Calculated properties

We ran r2SCAN on carbon incorporated on the nitrogen sublattice adjacent to aluminum incorporated on the silicon sublattice in beta-Si3N4 (charge 0, on the N site with 3 Si at 1.73 Å) and found that its Bader charge of N (one atom 2.9 Å from the defect's centre) is -2.32 e, its Bader charge of N (one atom 3.1 Å from the defect's centre) is -2.31 e, its Bader charge of Si (one atom 3.4 Å from the defect's centre) is 3.09 e, its Bader charge of Si (mean over 2 atoms 3.5 Å from the defect's centre) is 3.05 e, its Bader charge of N (one atom 3.5 Å from the defect's centre) is -2.31 e and its Bader charge of Si (mean over 2 atoms 3.6 Å from the defect's centre) is 3.09 e.